Calculated properties

## InGaZnO₄ in the amorphous state, In atom (bonded to 5 O; 3.79 Å from the defect) at an O vacancy holding one H (charge +1; as H on metal; the missing O was bonded to 1 In, 1 Ga and 1 Zn; nearest metals In at 1.9 Å, Ga at 2.3 Å, Zn at 2.4 Å, In at 2.8 Å and In at 3.4 Å)
r2SCAN results
remark: not checked against measurements; a learned potential made the glass; without the cell's charged background, about 0.2 eV higher per unit of positive charge; with the core hole its sign may differ
initial-state In 1s core-level binding energy shift relative to the In average in the defect-free film: 0.21 eV
initial-state chemical shift of the In 1s XPS binding energy from the same atom's defect-free value: 0.18 eV

## non-crystalline In–Ga–Zn oxide with [In]:[Ga]:[Zn] = 3:1:2, In atom (bonded to 5 O; 2.65 Å from the defect) at interstitial H (charge -1; as a hydroxyl; nearest metals In at 2.6 Å, In at 2.7 Å, In at 3.0 Å, In at 3.0 Å and In at 3.1 Å)
r2SCAN results
remark: not checked against measurements; a learned potential made the glass; the structure isn't a minimum in HSE06; it may ionize in a larger cell; metals trap two of the electrons, and in HSE06 such forms are almost never as stable as charge +1; includes a lasting rearrangement of the glass; without the cell's charged background, about 0.2 eV higher per unit of positive charge; with the core hole its sign may differ
initial-state In 1s core-level binding energy shift relative to the In average in the defect-free film: 0.14 eV
initial-state chemical shift of the In 1s XPS binding energy from the same atom's defect-free value: -0.29 eV